Simulation summary

* tetragonal CaCu2GeS4 (I-42m, tetragonal): r²SCAN Raman shift Δν̃ of the most intense peak 363 cm⁻¹, Raman peak area percent (strongest line) 47, Raman efficiency (strongest line) 5900 ×10⁻⁹ per cm per sr, differential Raman cross section per unit volume summed over all lines 12000 ×10⁻⁹ per cm per sr, ⟨ε_∞⟩ 6.71